DFT results

We ran MACE-MPA-0 (machine-learned potential) on TbSnAs (terbium tin arsenide) in No. 187 and found that its E$_{form}$ is -0.5 eV atom⁻¹. We ran r²SCAN on W2MoGeSi5 in Cm and found that its E$_{form}$ is -0.3 eV atom⁻¹. When NbPt$_3$SSe$_7$ in No. 156 is calculated with PET-OMat-S (machine-learned potential) (remark: doubtful: it includes the strain energy of another functional's geometry), the E$_{form}$ is -0.5 eV atom⁻¹. We ran PBEsol on hexagonal Li3P in P63/mmc and found that its E$_{form}$ is -0.7 eV atom⁻¹. We ran PBEsol on CsRe2P2 in I4/mmm and found that its E$_{form}$ is -0.2 eV atom⁻¹. When Re2WMoTe8 in Pm is calculated with rev-vdW-DF2 (remark: doubtful: it includes the strain energy of another functional's geometry), the E$_{form}$ is -0.1 eV atom⁻¹. We ran PBE on InAl$_2$P$_2$As in No. 44 and found that its E$_{form}$ is -0.5 eV atom⁻¹. We ran PBEsol on SnGeS3Se in P1 and found that its E$_{form}$ is -0.3 eV atom⁻¹. We ran PBE on CuGeP$_2$ in No. 122 and found that its E$_{form}$ is -0.1 eV atom⁻¹. We ran PET-OMat-S (machine-learned potential) on the Ag-Au-Sn compound Ag$_2$AuSn in No. 59 and found that its E$_{form}$ is -0.1 eV atom⁻¹. When W$_3$MoO$_{12}$ (tungsten molybdenum oxide) in No. 148 is calculated with PBE, the E$_{form}$ is -2.1 eV atom⁻¹. We ran r²SCAN+rVV10 on Ta$_3$MoO$_6$ (tantalum molybdenum oxide) in No. 146 (remark: doubtful: it includes the strain energy of another functional's geometry) and found that its E$_{form}$ is -2.2 eV atom⁻¹. When TcN in Pm-3m is calculated with vdW-DF2, the E$_{form}$ is -0.2 eV atom⁻¹. We ran revPBE on BaPd$_2$P$_2$ (barium palladium phosphide) in No. 123 (remark: doubtful: it includes the strain energy of another functional's geometry) and found that its E$_{form}$ is -0.8 eV atom⁻¹. When TiSn$_2$PtSe$_8$ (titanium tin platinum selenide) in No. 12 is calculated with PBEsol, the E$_{form}$ is -0.5 eV atom⁻¹. We ran PET-OMat-S (machine-learned potential) on Pd$_3$Ni$_3$In$_2$Sb$_2$ (palladium nickel indium antimonide) in No. 25 and found that its E$_{form}$ is -0.2 eV atom⁻¹. When Sc2Bi2Te3 in R-3m is calculated with PET-MAD-S 1.6 (machine-learned potential) (remark: doubtful: it includes the strain energy of another functional's geometry), the E$_{form}$ is -0.3 eV atom⁻¹. We ran r²SCAN on Pt$_3$Pd$_3$GeSi$_2$ in No. 189 and found that its E$_{form}$ is -0.6 eV atom⁻¹. When SnMgO$_2$ (tin magnesium oxide) in No. 11 is calculated with r²SCAN+D3(BJ), the E$_{form}$ is -2.0 eV atom⁻¹. When AlBNP in R3m is calculated with PET-OMat-S (machine-learned potential), the E$_{form}$ is -0.8 eV atom⁻¹. When Ga8N5P3 in P3m1 is calculated with r²SCAN, the E$_{form}$ is -0.4 eV atom⁻¹. We ran r²SCAN on LaTaO$_4$ (lanthanum tantalum oxide) in No. 115 and found that its E$_{form}$ is -3.1 eV atom⁻¹. When Ti$_2$CoNi$_3$Si$_6$ (titanium cobalt nickel silicide) in No. 38 is calculated with MACE-MPA-0 (machine-learned potential) (remark: doubtful: it relaxed to a cell whose proportions differ from the given one's by over 8%), the E$_{form}$ is -0.5 eV atom⁻¹. When stannite Ag$_2$ZnSnS$_4$ is calculated with r²SCAN, the E$_{form}$ is -0.5 eV atom⁻¹.